The O recoil in MgO (Fm-3m, no. 225) (struck atom bonded to 6 Mg, 81 eV transferred, single event, 184 atoms per cell, 0 K, initial momentum along [0.63 1 -0.58], 40° off the direction to a bonded atom, Mg lying 3.5 Å downrange at a lateral offset of 0.9 Å) was studied in r2SCAN molecular dynamics, where its distance of the struck atom from its site (at 312.9 fs) equals 4.68 Å.